Computed values

When the gas-phase ligand-exchange reaction GeCl4 + BH3 → GeHCl3 + BH2Cl is calculated with ωB97X-D3(BJ), the Ge–Cl bond distance (reacting bond, first reactant) is 2.11 Å, the Mayer bond order of the reacting Ge-Cl bond in the first reactant is 1.12, the Ge partial charge in the first reactant (Hirshfeld scheme) is 0.42 e, the r(B-H) for the reacting bond of reactant 2 is 1.20 Å, the MBO of the reacting B–H bond in reactant 2 is 0.98 and the Hirshfeld partial charge on the B atom of the second reactant is 0.18 e.
We ran B3LYP-D4/C-PCM on the third transition state in the aqueous cleavage of the Ge-Cl bond of Ge(OH)3-Cl by HF (3 further explicit waters, etchant at 1 mol/L, associative path; at this point: Ge-Cl breaks and H transfer) and found that its Ge–Cl(leaving group) distance is 2.454 Å and its abs(ν_imag) is 447 cm^-1.
When the homogeneous gas-phase protolytic reaction between GeCl4 and HI producing GeCl3I and HCl is calculated with ωB97X-D3(BJ), the Ge–Cl bond distance (reacting bond, first reactant) is 2.11 Å, the Mayer bond order of the reacting Ge-Cl bond in the first reactant is 1.12, the Ge partial charge in the first reactant (Hirshfeld scheme) is 0.42 e, the r(H-I) for the reacting bond of reactant 2 is 1.61 Å and the MBO of the reacting H–I bond in reactant 2 is 0.99.
We ran ωB97X-D3(BJ) on the homogeneous gas-phase protolytic reaction between GeCl4 and CH3OH producing GeCl3OCH3 and HCl and found that its Ge–Cl bond distance (reacting bond, first reactant) is 2.11 Å, its Mayer bond order of the reacting Ge-Cl bond in the first reactant is 1.12, its Ge partial charge in the first reactant (Hirshfeld scheme) is 0.42 e, its r(H-O) for the reacting bond of reactant 2 is 0.96 Å and its MBO of the reacting H–O bond in reactant 2 is 0.98.
We ran ωB97X-D3(BJ) on the gas-phase ligand-exchange reaction GeCl4 + Si2H6 → GeHCl3 + SiH3SiH2Cl and found that its Ge–Cl bond distance (reacting bond, first reactant) is 2.11 Å, its Mayer bond order of the reacting Ge-Cl bond in the first reactant is 1.12, its Ge partial charge in the first reactant (Hirshfeld scheme) is 0.42 e, its r(Si-H) for the reacting bond of reactant 2 is 1.49 Å, its MBO of the reacting Si–H bond in reactant 2 is 0.95 and its reaction-site Si charge in the second reactant from Hirshfeld population analysis is 0.2 e.
We ran ωB97X-D3(BJ) on gaseous GeCl2(C2H4)⁺ (doublet, cation of: dichloro(ethylene)germanium) and found that its centre-to-ligand Ge–Cl distance is 2.095 Å, its min. Ge-C distance (centre to ligand) is 2.227 Å, its longest centre–ligand distance r_max(Ge–C) is 2.572 Å, its C2H4-Ge-Cl angle is 103 degrees and its angle Cl-Ge-Cl is 114 degrees.
When the formation of GeCl and CH3Cl from GeCl2 and CH3 via gas-phase abstraction is calculated with ωB97X-D3(BJ), the Ge–Cl bond distance (reacting bond, first reactant) is 2.17 Å, the Mayer bond order of the reacting Ge-Cl bond in the first reactant is 1.10 and the Ge partial charge in the first reactant (Hirshfeld scheme) is 0.37 e.
When gaseous GeClI⁺ (doublet, cation of: chloroiodogermylene) is calculated with ωB97X-D3(BJ), the distance between Ge and Cl is 2.071 Å, the distance between Ge and I is 2.423 Å and the Cl–Ge–I angle is 120 degrees.
We ran ωB97X-D3(BJ) on gaseous GeCl2(OiPr)⁻ (singlet, anion of: dichloro(isopropoxo)germanium) and found that its centre-to-ligand Ge–Cl distance is 2.336 Å, its distance between Ge and O is 1.824 Å, its angle Cl-Ge-Cl is 95 degrees and its Cl–Ge–O angle is 97 degrees.
When gaseous GeCl2(PH3) is calculated with PBE0-D3(BJ), the central-atom-to-ligand Ge-Cl distance is 2.247 Å, the central-atom-to-ligand Ge-P distance is 2.592 Å, the IAO net atomic charge on the central germanium atom is 0.45 e and the q(Ge) of the central atom from Bader analysis is 1.05 e.
We ran PBE0-D3(BJ) on gaseous GeCl4 and found that its central-atom-to-ligand Ge-Cl distance is 2.113 Å, its IAO net atomic charge on the central germanium atom is 1.03 e and its q(Ge) of the central atom from Bader analysis is 1.99 e.
When gaseous GeCl2I (name: dichloroiodogermyl radical) is calculated with ωB97X-D3(BJ), the centre-to-ligand Ge–Cl distance is 2.145 Å, the distance between Ge and I is 2.488 Å, the angle Cl-Ge-Cl is 107 degrees, the narrowest Cl–Ge–I angle is 109 degrees and the θ_max(Cl–Ge–I) is 110 degrees.